Relaxed structures from a DFT study of interstitial O near the interface of Si4O5N2 on Si(001)

They can include metastable forms and reference structures, such as a clean host or a free molecule. Learned potentials proposed many of the starting structures, and made any amorphous part.

A periodic cell (H6N22O55Si154), relaxed in r2SCAN:
237
Lattice="11.5491 0 0 0 11.5491 0 -0.5436 -0.5228 28.8671" pbc="T T T"
O 10.922 7.29 0.171
O 3.315 11.329 0.328
O 0.404 11.354 0.307
Si 10.31 11.415 0.514
Si 9.31 3.845 0.569
O 5.158 6.024 0.592
Si 4.957 11.255 0.631
Si 2.219 3.56 0.664
Si 4.582 7.535 0.656
Si 5.21 3.28 0.824
Si 9.476 7.447 1.007
Si 2.281 7.589 1.012
Si 1.857 11.354 1.123
Si 9.567 1.79 1.812
O 5.554 8.068 1.851
Si 5.477 5.233 2.036
Si 1.804 5.528 2.023
Si 9.556 9.578 1.963
Si 5.493 1.457 2.139
Si 1.848 1.828 2.237
Si 9.383 5.514 2.228
Si 5.537 9.662 2.29
Si 1.823 9.423 2.376
Si 7.589 1.719 3.264
Si 11.358 1.858 3.409
Si 7.393 5.6 3.414
Si 11.408 5.556 3.423
Si 7.619 9.651 3.388
Si 3.655 5.56 3.506
Si 11.342 9.453 3.51
Si 3.703 1.721 3.635
Si 3.69 9.566 3.739
Si 7.493 3.646 4.732
Si 7.497 7.607 4.696
Si 7.581 -0.069 4.817
Si 11.351 7.497 4.803
Si 11.36 11.445 4.779
Si 3.696 3.684 4.914
Si 11.374 3.701 4.855
Si 3.697 7.513 4.871
Si 3.639 11.444 5.054
Si 9.402 7.529 6.127
Si 9.474 -0.11 6.19
Si 1.739 3.678 6.23
Si 5.64 3.669 6.214
Si 9.409 3.697 6.159
Si 1.727 7.533 6.174
Si 5.641 7.552 6.175
Si 5.656 11.421 6.22
Si 1.661 11.43 6.251
Si 5.641 5.627 7.544
Si 9.406 5.629 7.531
Si 1.695 9.467 7.53
Si 5.615 9.473 7.544
Si 9.435 9.473 7.503
Si 1.711 1.777 7.606
Si 5.617 1.762 7.59
Si 9.445 1.79 7.566
Si 1.728 5.629 7.558
Si 3.666 1.747 8.912
Si 7.527 1.757 8.941
Si 3.677 5.639 8.888
Si 7.523 5.631 8.943
Si 11.34 5.631 8.909
Si 3.642 9.478 8.853
Si 7.531 9.485 8.908
Si 11.342 9.476 8.9
Si 11.352 1.776 8.954
Si 3.658 3.691 10.224
Si 3.639 7.585 10.246
Si -0.195 -0.168 10.304
Si 7.513 -0.163 10.316
Si -0.193 3.7 10.278
Si 7.507 3.684 10.268
Si 7.518 7.58 10.281
Si 11.354 7.575 10.267
Si 3.646 11.361 10.257
Si 5.542 -0.165 11.641
Si 9.424 3.648 11.608
Si 1.755 3.666 11.61
Si 5.56 3.712 11.589
Si 1.724 7.55 11.648
Si 5.56 7.647 11.601
Si 9.447 7.591 11.634
Si 1.754 -0.203 11.659
Si 9.44 -0.157 11.688
Si 5.498 1.786 12.946
Si 9.464 5.6 12.859
Si 5.537 5.692 12.86
Si 1.75 1.737 12.989
Si 9.435 1.772 13.05
Si 1.742 5.581 12.959
Si 1.759 9.446 13.083
Si 5.567 9.514 13.088
Si 9.436 9.482 13.073
Si 7.51 5.741 14.085
Si 7.403 1.774 14.283
Si -0.222 5.417 14.256
Si 3.682 5.684 14.307
Si -0.143 1.67 14.381
Si 3.637 1.824 14.409
Si -0.187 9.398 14.438
Si 3.669 9.461 14.521
Si 7.512 9.578 14.466
Si 7.235 3.836 15.338
Si -0.164 7.324 15.552
Si 7.496 7.532 15.607
Si 3.573 3.816 15.73
Si -0.21 -0.231 15.82
Si 3.62 -0.086 15.791
Si 7.317 0.001 15.845
Si -0.109 3.544 15.793
Si 3.709 7.483 15.878
O 10.137 3.027 16.69
Si 5.531 4.45 16.833
Si 9.437 7.018 16.796
Si 1.668 6.885 16.945
O 8.409 0.393 17.034
Si 8.712 3.753 17.046
Si 5.747 6.8 16.974
Si 1.694 0.19 17.055
H 1.657 1.689 17.062
Si 1.727 4.382 17.092
Si 5.439 -0.025 17.253
N 9.202 5.365 17.465
Si 9.859 0.001 17.64
O 5.329 10.108 18.148
O 1.377 7.872 18.236
N 5.647 1.358 18.352
O 5.978 3.947 18.37
N 9.793 7.587 18.42
Si 6.971 2.624 18.48
O 6.287 6.98 18.522
O 9.694 10.209 18.523
O 2.013 3.696 18.568
O 10.299 1.163 18.697
Si 9.699 5.968 18.972
Si 1.878 -0.041 19.398
Si 9.469 8.903 19.441
O 11.139 5.415 19.476
Si 4.451 9.949 19.529
N 3.598 -0.084 19.602
O 3.437 8.675 19.572
Si 4.588 1.352 19.748
Si 1.828 8.383 19.698
Si 7.16 7.075 19.891
N 1.115 1.489 20.036
O 7.542 2.26 19.961
N 7.858 8.666 19.996
Si 1.976 3.049 20.061
N 1.22 10 20.083
Si 10.95 1.341 20.175
N 8.488 5.918 20.153
N 3.543 2.541 20.577
O 1.373 7.101 20.675
O 7.64 -0.311 20.769
Si 0.463 5.7 20.826
O 10.429 8.996 20.803
O 5.468 9.723 20.764
O 10.663 0.002 21.028
O 10.245 2.548 20.994
O 1.365 4.309 20.99
H 6.169 6.887 20.95
Si 7.069 9.751 21.043
Si 7.138 1.191 21.139
Si -0.058 10.178 21.226
N 5.461 1.197 21.273
Si 9.027 5.661 21.756
N 10.768 5.878 22.041
H 3.051 0.477 22.078
Si 3.981 1.608 22.054
Si 9.278 2.705 22.306
O 8.627 4.177 22.254
O 8.035 1.668 22.396
O 8.117 6.717 22.577
O 7.34 9.286 22.586
O 0.606 10.324 22.706
Si 7.244 7.844 23.323
O 5.654 7.46 23.374
O 4.027 2.042 23.63
O 10.152 2.486 23.631
Si 10.984 6.181 23.729
H 1.263 4.726 23.754
O 10.836 7.766 24.084
Si 1.037 10.898 24.183
H 7.083 4.411 24.326
N 0.881 5.473 24.32
O 2.538 -0.04 24.369
O 3.238 8.11 24.353
O 9.667 5.56 24.467
O 0.062 0.562 24.606
Si 4.721 7.53 24.695
Si 3.62 1.056 24.904
N 7.851 7.772 24.926
Si 10.508 1.675 24.973
N 7.124 4.971 25.166
N 0.898 9.51 25.172
Si 8.398 6.106 25.319
O 4.935 0.275 25.432
O 4.614 6.04 25.371
Si 10.928 8.771 25.362
O 9.805 9.926 25.444
O 9.234 0.933 25.642
Si 2.214 8.516 25.567
N 5.393 8.631 25.833
O 11.05 2.781 26.003
Si 1.364 5.561 25.976
Si 7.074 8.845 26.045
N 7.288 10.565 26.032
O 3.056 1.978 26.109
Si 5.748 5.158 26.166
O 1.824 7.088 26.231
Si 8.915 11.021 26.26
O 2.493 4.486 26.41
Si 5.95 -0.071 26.665
O 10.893 7.923 26.734
O 2.979 9.389 26.678
N 5.116 3.685 26.795
N 8.88 6.167 26.947
Si 3.422 3.299 27.013
N 0.019 5.264 27.019
Si 4.475 9.11 27.188
O 6.51 1.31 27.307
Si -0.374 3.625 27.365
O 6.303 6.046 27.418
Si 10.469 6.517 27.433
O 7.468 8.392 27.562
Si 6.095 2.765 27.929
N 5.12 10.549 27.894
O 9.229 11.002 27.853
Si 7.636 6.804 27.952
O 0.735 2.837 28.223
O 4.399 7.894 28.232
O 9.9 3.603 28.324
O 7.445 3.463 28.478
H 1.214 7.312 28.527
N 3.207 2.984 28.727

A periodic cell (H6N22O55Si154), relaxed in r2SCAN:
237
Lattice="11.5491 0 0 0 11.5491 0 -0.5436 -0.5228 28.8671" pbc="T T T"
O 10.901 7.257 0.154
O 0.403 11.349 0.297
O 3.309 11.329 0.335
Si 9.293 3.829 0.533
Si 10.308 11.412 0.504
O 5.157 6.025 0.592
Si 4.95 11.258 0.635
Si 2.174 3.569 0.68
Si 4.577 7.534 0.659
Si 5.168 3.283 0.828
Si 9.464 7.439 0.999
Si 2.276 7.584 1.013
Si 1.849 11.352 1.124
Si 9.57 1.786 1.8
O 5.554 8.066 1.851
Si 5.479 5.231 2.034
Si 1.8 5.532 2.038
Si 9.569 9.569 1.957
Si 5.49 1.46 2.136
Si 1.842 1.824 2.242
Si 9.402 5.498 2.204
Si 5.546 9.661 2.287
Si 1.829 9.42 2.376
Si 7.598 1.714 3.249
Si 11.358 1.853 3.41
Si 7.413 5.585 3.396
Si 11.412 5.556 3.429
Si 7.634 9.642 3.38
Si 3.665 5.559 3.508
Si 11.352 9.446 3.513
Si 3.705 1.718 3.634
Si 3.7 9.563 3.738
Si 7.521 3.638 4.719
Si 7.525 7.593 4.684
Si 7.604 -0.073 4.803
Si 11.374 7.492 4.813
Si 11.379 11.44 4.778
Si 3.718 3.682 4.913
Si 11.395 3.697 4.856
Si 3.718 7.509 4.873
Si 3.659 11.441 5.052
Si 9.425 7.523 6.129
Si 1.765 3.676 6.231
Si 5.674 3.659 6.197
Si 9.433 3.692 6.155
Si 1.757 7.523 6.187
Si 5.673 7.542 6.165
Si 5.685 11.418 6.206
Si 9.495 11.435 6.184
Si 1.684 11.426 6.251
Si 5.69 5.61 7.528
Si 9.444 5.619 7.532
Si 1.736 9.466 7.533
Si 5.661 9.469 7.527
Si 9.469 9.47 7.498
Si 1.749 1.774 7.606
Si 5.662 1.758 7.576
Si 9.48 1.786 7.561
Si 1.772 5.616 7.579
Si 3.699 9.479 8.842
Si 3.718 1.746 8.897
Si -0.16 1.772 8.949
Si 7.567 1.753 8.936
Si 3.748 5.606 8.889
Si 7.563 5.621 8.941
Si 11.375 5.62 8.922
Si 7.57 9.484 8.901
Si 11.379 9.476 8.894
Si 3.726 -0.179 10.244
Si 3.733 3.66 10.249
Si 3.729 7.57 10.21
Si -0.146 -0.168 10.299
Si 7.567 -0.165 10.312
Si -0.151 3.683 10.291
Si 7.555 3.674 10.27
Si -0.151 7.579 10.264
Si 7.569 7.576 10.268
Si 1.828 -0.198 11.618
Si 1.811 3.647 11.608
Si 9.46 3.629 11.623
Si 5.642 3.667 11.634
Si 1.815 7.525 11.578
Si 9.485 7.603 11.633
Si 5.629 7.651 11.602
Si 5.613 -0.156 11.655
Si 9.492 -0.156 11.688
Si 9.506 5.602 12.839
Si 5.58 5.684 12.84
Si 1.794 5.586 12.924
Si 1.828 1.715 12.987
Si 5.646 1.744 13.043
Si 1.906 9.421 12.974
Si 9.477 1.753 13.081
Si 5.662 9.528 13.097
Si 9.486 9.497 13.083
Si 7.548 5.736 14.055
Si -0.17 5.436 14.221
Si 3.719 5.697 14.28
Si -0.025 9.344 14.266
Si -0.085 1.641 14.362
Si 3.723 1.819 14.407
Si 7.542 1.696 14.482
Si 3.752 9.477 14.501
Si 7.57 9.641 14.533
Si 7.346 3.848 15.35
Si -0.104 7.353 15.507
Si 7.519 7.549 15.544
Si 0.032 3.563 15.717
Si 3.663 3.827 15.696
Si 0.011 11.183 15.675
Si 3.753 -0.076 15.799
Si 3.744 7.501 15.848
Si 7.555 -0.079 16.195
O 10.336 3.167 16.733
Si 9.463 7.147 16.732
Si 5.602 4.48 16.791
O 10.426 10.709 16.774
Si 5.779 6.83 16.928
Si 1.708 6.893 16.916
Si 1.789 0.219 17.002
H 1.737 1.716 16.991
Si 8.905 3.895 16.972
Si 1.821 4.401 17.041
Si 5.501 -0.013 17.37
N 9.251 5.512 17.429
Si 9.359 11.121 17.931
O 8.149 2.852 18.016
O 1.358 7.836 18.224
O 5.257 10.143 18.265
O 5.854 4.003 18.376
N 9.675 7.792 18.36
N 5.541 1.362 18.518
O 1.978 3.712 18.533
O 6.261 7.037 18.487
Si 6.712 2.674 18.742
O 9.982 0.833 18.794
Si 9.649 6.163 18.942
Si 1.742 -0.03 19.341
O 11.079 5.59 19.436
Si 9.28 9.123 19.375
O 3.342 8.687 19.622
Si 4.334 9.969 19.613
N 3.442 -0.092 19.679
Si 1.734 8.399 19.686
Si 4.419 1.321 19.872
N 0.911 1.512 19.909
Si 7.084 7.161 19.881
Si 1.82 3.057 20.011
N 7.705 8.78 20.005
N 1.072 10.014 20.01
N 8.443 6.041 20.123
Si 10.752 1.28 20.165
O 7.136 2.462 20.279
N 3.36 2.538 20.615
O 1.289 7.154 20.704
O 10.271 9.101 20.747
Si 0.375 5.757 20.812
O 7.45 -0.204 20.864
O 10.002 2.497 20.932
O 1.215 4.324 20.931
H 6.084 6.921 20.924
O 5.325 9.758 20.872
Si 6.932 9.82 21.107
O 10.63 0.041 21.192
Si -0.137 10.18 21.235
N 5.204 1.132 21.449
Si 6.883 1.254 21.352
Si 8.956 5.705 21.725
N 10.689 5.903 22.029
H 2.675 0.607 22.15
Si 3.715 1.64 22.134
O 8.546 4.218 22.219
Si 9.135 2.719 22.309
O 7.86 1.725 22.554
O 8.047 6.747 22.564
O 7.263 9.321 22.627
O 0.611 10.222 22.686
Si 7.181 7.861 23.333
O 5.596 7.463 23.379
O 10.085 2.501 23.59
O 3.828 2.077 23.702
H 1.186 4.713 23.73
Si 10.917 6.178 23.718
O 10.773 7.762 24.079
Si 0.994 10.853 24.161
H 7.017 4.417 24.319
N 0.821 5.469 24.296
O 2.489 -0.092 24.425
O 3.187 8.117 24.364
O 0.003 0.536 24.49
O 9.602 5.555 24.457
Si 4.669 7.539 24.703
Si 10.479 1.664 24.912
N 7.798 7.773 24.931
Si 3.534 1.039 24.962
N 7.063 4.972 25.162
N 0.842 9.494 25.184
Si 8.339 6.104 25.316
O 4.897 0.297 25.428
O 4.56 6.052 25.385
Si 10.873 8.756 25.363
O 9.757 9.916 25.442
O 9.22 0.93 25.622
Si 2.16 8.503 25.581
N 5.349 8.646 25.833
O -0.458 2.735 25.949
Si 1.312 5.539 25.953
N 7.254 10.574 26.035
Si 7.031 8.852 26.051
O 2.995 1.927 26.201
Si 5.693 5.162 26.169
O 1.774 7.064 26.224
Si 8.885 11.027 26.255
O 2.438 4.455 26.381
Si 5.915 -0.058 26.66
O 10.847 7.9 26.729
O 2.925 9.366 26.702
N 5.061 3.687 26.797
N 8.83 6.158 26.941
Si 3.37 3.293 27.03
N -0.036 5.232 26.988
Si 4.434 9.117 27.191
O 6.48 1.322 27.303
Si -0.411 3.584 27.32
O 6.263 6.048 27.417
Si 10.426 6.489 27.416
O 7.428 8.393 27.566
O 9.217 11.008 27.845
Si 6.045 2.768 27.933
N 5.085 10.559 27.886
Si 7.597 6.803 27.953
O 0.673 2.843 28.25
O 9.806 3.518 28.197
O 4.387 7.904 28.241
O 7.375 3.475 28.524
H 1.2 7.294 28.528
N 3.159 3.009 28.746

A periodic cell (H6N22O55Si154), relaxed in HSE06:
237
Lattice="11.5491 0 0 0 11.5491 0 -0.5436 -0.5228 28.8671" pbc="T T T"
O 10.909 7.27 0.155
O 3.301 11.321 0.346
O 0.394 11.352 0.324
Si 10.303 11.411 0.522
Si 9.297 3.824 0.563
O 5.154 6.031 0.613
Si 4.941 11.249 0.635
Si 2.188 3.568 0.673
Si 4.574 7.538 0.679
Si 5.174 3.292 0.833
Si 9.473 7.439 0.997
Si 2.275 7.582 1.041
Si 1.845 11.352 1.137
Si 9.57 1.785 1.825
O 5.554 8.073 1.863
Si 5.472 5.237 2.05
Si 1.801 5.524 2.05
Si 9.565 9.568 1.969
Si 5.484 1.46 2.136
Si 1.846 1.829 2.245
Si 9.39 5.505 2.22
Si 5.539 9.665 2.298
Si 1.823 9.423 2.394
Si 7.588 1.719 3.262
Si 11.361 1.859 3.421
Si 7.404 5.595 3.415
Si 11.406 5.555 3.436
Si 7.628 9.649 3.39
Si 3.658 5.562 3.522
Si 11.345 9.451 3.526
Si 3.705 1.724 3.64
Si 3.696 9.569 3.749
Si 7.509 3.644 4.735
Si 7.516 7.603 4.695
Si 7.597 -0.067 4.814
Si 11.366 7.493 4.818
Si 11.374 11.447 4.787
Si 3.713 3.685 4.924
Si 11.389 3.702 4.868
Si 3.711 7.515 4.881
Si 3.654 11.449 5.06
Si 9.418 7.529 6.135
Si 9.489 -0.105 6.191
Si 1.759 3.683 6.241
Si 5.662 3.67 6.218
Si 9.425 3.699 6.166
Si 1.747 7.532 6.189
Si 5.664 7.552 6.175
Si 5.678 11.426 6.216
Si 1.678 11.434 6.257
Si 5.672 5.629 7.546
Si 9.434 5.629 7.539
Si 1.725 9.473 7.534
Si 5.65 9.478 7.536
Si 9.461 9.478 7.502
Si 1.74 1.78 7.613
Si 5.65 1.764 7.59
Si 9.471 1.792 7.57
Si 1.762 5.629 7.58
Si 3.684 9.488 8.842
Si 3.703 1.75 8.912
Si 7.557 1.759 8.944
Si 3.724 5.638 8.905
Si 7.552 5.634 8.949
Si 11.369 5.636 8.923
Si 7.562 9.493 8.905
Si 11.37 9.486 8.897
Si -0.168 1.78 8.956
Si 3.72 3.682 10.241
Si 3.691 7.604 10.239
Si -0.156 -0.163 10.305
Si 3.704 -0.185 10.253
Si 7.555 -0.159 10.319
Si -0.153 3.699 10.286
Si 7.545 3.685 10.271
Si -0.163 7.592 10.269
Si 7.554 7.59 10.276
Si 1.809 -0.203 11.636
Si 9.46 3.649 11.611
Si 1.808 3.668 11.604
Si 5.624 3.687 11.623
Si 1.774 7.576 11.627
Si 9.477 7.615 11.634
Si 5.607 7.669 11.603
Si 5.595 -0.161 11.652
Si 9.482 -0.148 11.691
Si 9.501 5.616 12.837
Si 5.573 5.701 12.835
Si 1.797 5.607 12.919
Si 1.837 1.728 12.966
Si 5.612 1.757 13.008
Si 9.487 1.776 13.06
Si 1.814 9.462 13.073
Si 5.634 9.531 13.108
Si 9.464 9.503 13.088
Si 7.541 5.771 14.05
Si -0.163 5.466 14.205
Si -0.06 1.673 14.331
Si 3.72 5.697 14.28
Si 7.514 1.73 14.396
Si 3.711 1.81 14.41
Si -0.137 9.424 14.414
Si 3.725 9.473 14.515
Si 7.563 9.64 14.526
Si 7.29 3.863 15.298
Si -0.119 7.353 15.534
Si 7.536 7.551 15.58
Si 0.029 3.584 15.681
Si 3.64 3.823 15.689
Si -0.184 -0.205 15.793
Si 3.725 -0.088 15.812
Si 3.75 7.488 15.852
Si 7.597 0.001 16.085
O 10.277 3.124 16.584
Si 5.581 4.465 16.782
Si 9.473 7.056 16.772
Si 8.862 3.841 16.896
Si 5.785 6.809 16.938
Si 1.714 6.876 16.913
Si 1.736 0.195 17.021
H 1.724 1.695 17.03
Si 1.806 4.387 17.051
Si 5.534 -0.032 17.346
N 9.246 5.414 17.43
Si 9.66 -0.024 17.47
O 8.119 2.772 17.915
O 1.387 7.817 18.223
O 5.298 10.115 18.223
O 5.866 3.962 18.352
N 9.745 7.623 18.406
O 9.484 10.209 18.41
N 5.556 1.326 18.494
O 1.994 3.697 18.539
O 6.282 6.984 18.496
O 10.161 1.09 18.579
Si 6.718 2.628 18.704
Si 9.665 6.008 18.959
Si 1.793 -0.067 19.357
Si 9.373 8.94 19.401
O 11.091 5.438 19.467
O 3.388 8.643 19.599
Si 4.384 9.924 19.577
N 3.494 -0.138 19.659
Si 1.781 8.355 19.687
Si 4.462 1.275 19.857
N 0.993 1.482 19.937
Si 7.12 7.092 19.883
Si 1.883 3.028 20.018
N 7.782 8.698 19.999
N 1.143 9.969 20.032
Si 10.816 1.302 20.057
N 8.453 5.942 20.137
O 7.191 2.403 20.225
N 3.426 2.503 20.602
O 1.318 7.091 20.677
O 10.346 9.018 20.749
O 7.492 -0.263 20.833
Si 0.407 5.695 20.817
O 5.391 9.693 20.816
O 10.594 -0.025 20.943
O 10.068 2.459 20.918
H 6.118 6.88 20.929
O 1.283 4.286 20.955
Si 6.993 9.761 21.07
Si -0.12 10.17 21.184
Si 6.939 1.199 21.305
N 5.263 1.092 21.421
Si 8.982 5.648 21.742
N 10.719 5.871 22.034
H 2.757 0.559 22.132
Si 3.782 1.605 22.117
O 8.599 4.157 22.231
Si 9.191 2.661 22.289
O 7.917 1.666 22.503
O 8.063 6.692 22.57
O 7.3 9.27 22.597
O 0.546 10.331 22.666
Si 7.201 7.823 23.321
O 5.614 7.444 23.375
O 10.116 2.433 23.584
O 3.885 2.049 23.681
H 1.234 4.738 23.724
Si 10.932 6.163 23.721
O 10.774 7.745 24.079
Si 0.992 10.869 24.158
H 7.054 4.383 24.343
N 0.831 5.458 24.307
O 2.49 -0.077 24.399
O 3.211 8.086 24.354
O 9.618 5.541 24.456
O 0.022 0.531 24.588
Si 4.692 7.516 24.702
Si 3.553 1.031 24.945
Si 10.472 1.649 24.945
N 7.804 7.754 24.924
N 0.862 9.472 25.133
N 7.091 4.954 25.174
Si 8.359 6.094 25.316
O 4.894 0.265 25.43
O 4.595 6.031 25.383
Si 10.89 8.745 25.356
O 9.771 9.898 25.467
O 9.209 0.906 25.633
Si 2.178 8.488 25.558
N 5.357 8.623 25.838
O 11.026 2.749 25.979
Si 1.328 5.534 25.959
Si 7.037 8.833 26.048
N 7.257 10.554 26.045
O 3.023 1.938 26.173
Si 5.722 5.147 26.176
O 1.794 7.058 26.219
Si 8.888 11.005 26.272
O 2.457 4.455 26.383
Si 5.91 -0.082 26.663
O 10.883 7.895 26.723
O 2.936 9.356 26.677
N 5.082 3.678 26.805
N 8.856 6.163 26.937
Si 3.389 3.29 27.025
N -0.017 5.235 26.998
Si 4.434 9.099 27.191
O 6.457 1.299 27.31
Si -0.408 3.595 27.344
O 6.289 6.029 27.426
Si 10.447 6.495 27.419
O 7.438 8.378 27.559
Si 6.055 2.752 27.939
Si 7.62 6.796 27.948
N 5.079 10.539 27.89
O 9.214 11 27.863
O 0.694 2.843 28.239
O 9.849 3.562 28.278
O 4.368 7.899 28.253
O 7.405 3.425 28.515
H 1.211 7.284 28.55
N 3.173 3.006 28.741

A periodic cell (H6N22O55Si154), relaxed in HSE06:
237
Lattice="11.5491 0 0 0 11.5491 0 -0.5436 -0.5228 28.8671" pbc="T T T"
O 10.909 7.27 0.154
O 3.302 11.321 0.346
O 0.395 11.352 0.325
Si 10.304 11.411 0.523
Si 9.298 3.824 0.563
O 5.157 6.031 0.615
Si 4.942 11.249 0.635
Si 2.189 3.568 0.675
Si 4.576 7.537 0.68
Si 5.175 3.291 0.835
Si 9.473 7.439 0.997
Si 2.277 7.582 1.042
Si 1.846 11.352 1.138
Si 9.571 1.785 1.825
O 5.557 8.074 1.863
Si 9.566 9.568 1.97
Si 5.485 1.46 2.137
Si 5.473 5.237 2.052
Si 1.803 5.524 2.051
Si 1.847 1.829 2.246
Si 9.392 5.505 2.219
Si 5.54 9.666 2.299
Si 1.824 9.423 2.394
Si 7.59 1.719 3.262
Si 11.362 1.859 3.422
Si 7.405 5.594 3.415
Si 11.408 5.555 3.437
Si 7.629 9.648 3.39
Si 3.659 5.562 3.524
Si 11.346 9.451 3.526
Si 3.707 1.724 3.641
Si 3.697 9.569 3.75
Si 7.51 3.644 4.735
Si 7.517 7.603 4.696
Si 7.598 -0.067 4.814
Si 11.367 7.494 4.818
Si 11.375 11.447 4.787
Si 3.714 3.686 4.925
Si 11.389 3.702 4.868
Si 3.712 7.516 4.882
Si 3.654 11.449 5.061
Si 9.418 7.53 6.136
Si 9.489 -0.105 6.191
Si 1.759 3.684 6.241
Si 5.663 3.671 6.218
Si 9.425 3.699 6.166
Si 1.748 7.532 6.189
Si 5.665 7.553 6.175
Si 5.678 11.426 6.216
Si 1.678 11.434 6.257
Si 5.673 5.629 7.546
Si 9.434 5.63 7.54
Si 1.725 9.473 7.535
Si 5.651 9.479 7.536
Si 9.461 9.478 7.502
Si 1.741 1.78 7.614
Si 5.65 1.764 7.59
Si 9.471 1.793 7.57
Si 1.762 5.63 7.58
Si 3.684 9.489 8.843
Si 3.703 1.751 8.912
Si 7.557 1.76 8.944
Si 3.725 5.639 8.905
Si 7.553 5.635 8.949
Si 11.369 5.637 8.923
Si 7.563 9.494 8.905
Si 11.37 9.486 8.898
Si -0.168 1.781 8.956
Si 3.721 3.683 10.241
Si 3.691 7.604 10.239
Si -0.156 -0.162 10.305
Si 3.704 -0.184 10.253
Si 7.555 -0.158 10.319
Si -0.153 3.7 10.286
Si 7.545 3.685 10.271
Si -0.162 7.593 10.269
Si 7.554 7.591 10.276
Si 1.809 -0.202 11.636
Si 9.46 3.65 11.611
Si 1.808 3.669 11.603
Si 5.625 3.688 11.623
Si 1.774 7.577 11.627
Si 9.477 7.617 11.634
Si 5.608 7.67 11.604
Si 5.595 -0.159 11.652
Si 9.482 -0.146 11.691
Si 9.501 5.617 12.837
Si 5.573 5.702 12.835
Si 1.797 5.608 12.919
Si 1.837 1.729 12.965
Si 5.611 1.758 13.008
Si 9.487 1.778 13.06
Si 1.814 9.463 13.073
Si 5.634 9.532 13.108
Si 9.464 9.504 13.087
Si 7.541 5.772 14.05
Si -0.163 5.468 14.205
Si -0.06 1.675 14.331
Si 3.72 5.699 14.28
Si 7.514 1.732 14.396
Si 3.711 1.812 14.409
Si -0.137 9.427 14.413
Si 3.725 9.475 14.515
Si 7.563 9.643 14.525
Si 7.29 3.865 15.297
Si -0.118 7.355 15.533
Si 7.536 7.553 15.579
Si 0.029 3.586 15.68
Si 3.639 3.824 15.689
Si -0.184 -0.203 15.793
Si 3.725 -0.086 15.812
Si 3.75 7.489 15.852
Si 7.597 0.003 16.084
O 10.277 3.126 16.582
Si 5.581 4.467 16.781
Si 9.473 7.059 16.771
Si 8.862 3.843 16.895
Si 5.785 6.811 16.937
Si 1.714 6.878 16.912
Si 1.736 0.197 17.02
H 1.725 1.696 17.03
Si 1.806 4.389 17.05
Si 5.533 -0.03 17.344
N 9.247 5.416 17.428
Si 9.66 -0.022 17.47
O 8.119 2.773 17.913
O 1.387 7.819 18.222
O 5.298 10.117 18.221
O 5.866 3.964 18.351
N 9.745 7.625 18.405
O 9.485 10.21 18.408
N 5.556 1.329 18.493
O 1.994 3.699 18.538
O 6.283 6.986 18.495
O 10.161 1.092 18.581
Si 6.718 2.63 18.703
Si 9.666 6.01 18.958
Si 1.794 -0.065 19.356
Si 9.374 8.942 19.4
O 11.091 5.44 19.465
O 3.389 8.645 19.597
Si 4.385 9.926 19.576
N 3.494 -0.137 19.658
Si 1.781 8.357 19.686
Si 4.462 1.277 19.857
N 0.994 1.484 19.937
Si 7.122 7.095 19.881
Si 1.884 3.03 20.017
N 7.783 8.7 19.998
N 1.144 9.971 20.031
Si 10.817 1.303 20.058
N 8.454 5.944 20.136
O 7.192 2.404 20.224
N 3.426 2.505 20.601
O 1.319 7.093 20.676
O 10.347 9.019 20.748
O 7.493 -0.262 20.833
Si 0.408 5.697 20.816
O 5.392 9.695 20.814
O 10.597 -0.023 20.945
O 10.07 2.46 20.92
H 6.12 6.883 20.928
O 1.283 4.288 20.953
Si 6.994 9.763 21.07
Si -0.118 10.171 21.183
Si 6.94 1.201 21.304
N 5.263 1.093 21.42
Si 8.983 5.649 21.74
N 10.72 5.873 22.033
H 2.757 0.561 22.131
Si 3.783 1.606 22.117
O 8.6 4.159 22.23
Si 9.191 2.662 22.29
O 7.917 1.668 22.503
O 8.064 6.694 22.568
O 7.3 9.271 22.596
O 0.549 10.329 22.665
Si 7.202 7.825 23.32
O 5.615 7.444 23.375
O 10.115 2.436 23.586
O 3.886 2.049 23.681
H 1.241 4.745 23.722
Si 10.934 6.165 23.721
O 10.775 7.747 24.079
Si 0.994 10.869 24.157
H 7.053 4.386 24.341
N 0.832 5.459 24.307
O 2.491 -0.077 24.4
O 3.211 8.086 24.354
O 9.619 5.542 24.455
O 0.021 0.53 24.583
Si 4.693 7.516 24.702
Si 3.554 1.031 24.946
Si 10.473 1.649 24.945
N 7.805 7.755 24.924
N 0.864 9.473 25.134
N 7.092 4.955 25.173
Si 8.36 6.095 25.315
O 4.895 0.265 25.431
O 4.596 6.032 25.383
Si 10.891 8.745 25.356
O 9.772 9.899 25.468
O 9.211 0.908 25.635
Si 2.179 8.487 25.559
N 5.358 8.623 25.838
O 11.033 2.746 25.98
Si 1.328 5.534 25.96
Si 7.038 8.834 26.047
N 7.258 10.555 26.045
O 3.025 1.938 26.174
Si 5.723 5.147 26.177
O 1.794 7.058 26.22
Si 8.889 11.006 26.273
O 2.458 4.455 26.384
Si 5.911 -0.082 26.664
O 10.884 7.895 26.723
O 2.937 9.355 26.678
N 5.083 3.679 26.805
N 8.857 6.162 26.936
Si 3.39 3.29 27.026
N -0.017 5.234 26.998
Si 4.435 9.099 27.192
O 6.458 1.3 27.311
Si -0.407 3.594 27.344
O 6.29 6.029 27.427
Si 10.448 6.495 27.419
O 7.439 8.378 27.558
Si 6.056 2.752 27.94
Si 7.622 6.795 27.947
N 5.081 10.539 27.891
O 9.214 10.999 27.864
O 0.694 2.844 28.242
O 9.847 3.559 28.274
O 4.371 7.899 28.253
O 7.404 3.426 28.518
H 1.213 7.281 28.552
N 3.174 3.006 28.741
